{"formula": "amorphous indium gallium zinc oxide with an atomic ratio of In:Ga:Zn = 1:4:1", "case": "O atom (bonded to 1 In, 1 Ga and 1 Zn; 2.94 Å from the defect) at an O vacancy holding one H (charge +1; as H on metal; the missing O was bonded to 1 In and 2 Ga; nearest metals Zn at 2.0 Å, In at 2.3 Å, Ga at 2.7 Å, Ga at 3.1 Å and Ga at 3.4 Å)", "xc": "r2SCAN meta-GGA", "remark": "such values missed their lab check; a learned potential made the glass; includes a lasting rearrangement of the glass", "C_Q(¹⁷O) [MHz]": 5.37, "asymmetry parameter η of the electric field gradient tensor": 0.28}